Within ωB97M-V/SMD//B3LYP-D4 with 12 explicit outer waters and a learned potential's vibrations, the aqueous conversion of [Pb(C2H7NO)(OH)(H2O)]⁺ (seesaw, singlet, ligand bound by 1 alcohol OH and 1 amine N, protonated at coordinated alcohol O) to [Pb(C2H6NO)(H2O)3]⁺ (square pyramidal, singlet, ligand bound by 1 alcohol O and 1 amine N) (balanced by liquid water; ligand, in any protonation state: ethanolamine) (remark: not checked against measurements; unsure by about 10 kJ/mol) is found to have a standard ΔG at 25 °C of 7.0 kJ mol⁻¹.

Within HSE06-D3(BJ)//r2SCAN+rVV10, the reaction Hf* + 4 F* + 3 SiI4(g) → HfFI3(g) + 3 SiFI3(g) at the added Hf atom (originally bonded to 6 F) on HfF4(100) slab with one more HfF4 unit (1.52 nm² slab cell) (remark: r2SCAN+rVV10 missed its lab check on which materials etch) is found to have an overall reaction energy per removed atom of 1.22 eV.

H interstitial at the asymmetric Σ75 (3 -4 0)/(2 -11 10) grain boundary in bcc Mo (52.2°) (site 190 of 210, sorted from most to least stable with an ML potential, 0.67 solute atoms nm⁻²) was studied in RPBE (remark: not checked against measurements), where its energy of segregation from the most favorable bulk Mo site (negative for exothermic segregation) equals -0.07 eV.

diffusion of silicon along the Σ3 (111)[1-10] symmetrical tilt grain boundary in body-centered cubic tungsten was studied in RPBE (remark: the same calculation in r2SCAN missed its lab check), where its activation energy Q for diffusion parallel to [1-10], incl. any defect formation equals 2.20 eV, its activation energy Q for diffusion parallel to [11-2], incl. any defect formation equals 2.20 eV, its minimum activation energy over directions, referenced to bulk diffusion equals -2.48 eV and its difference between grain-boundary and bulk activation energies plus segregation energy (lowest-barrier direction) equals -3.92 eV.

Within CCSD(T)//ωB97X-D3(BJ), gaseous SbH(iPr)2 (name: hydridodiisopropylantimony) (remark: not checked against measurements; the ion is at best metastable) is found to have an adiabatic electron affinity (AEA) of -0.61 eV and a VDE of the anion of 0.36 eV.

N replacing O (N_O) in MgO (q = +1, 2 unpaired spins) was studied in r2SCAN + T-matrix (remark: not checked against measurements; the defect's scattering is probably a little low; a charged defect's resonance can depend on the cell's size; leaves out scattering by the defect's spin or reorientation), where its lowest phonon resonance frequency (sharp or broad resonance) in the scattering phase shifts equals 11 THz.

Within ωB97M-V/SMD//B3LYP-D4, the aqueous acid hydrolysis with H3O⁺ of the Al–O bond of Al(OH)2(H2O)–OSi(OH)3 (cluster model of Al silicate) (explicit solvation by 3 extra waters, 1 molar etchant, hydrolytic mechanism) (remark: this method missed its lab check; the change with temperature is unreliable; the metal has fewer neighbors than in many solids, so may react far more easily than its film; the metal may hold too few waters; ωB97M-V's barriers on metals are below measured ones; forms with a further bridge, which can be much lower, were left out) is found to have a ΔG‡ at 80 °C (maximum rise in G from the reactants or any prior minimum) of 47.9 kJ mol⁻¹ and a common logarithm of the transition-state theory (TST) rate per bond per second in 1 molar etchant at 80 °C of 5.8.

Within r2SCAN ΔSCF, C replacing B next to a B monovacancy (C_B–V_B) in h-BN (P6_3/mmc) (at the measured lattice, charge -2, atom: C with 3 N at 1.28 to 1.43 Å, part of the defect) (remark: such values missed their lab check) is found to have an initial-state contribution to the C 1s core-level shift relative to substitutional C on the N site in charge state -1 of 6.22 eV.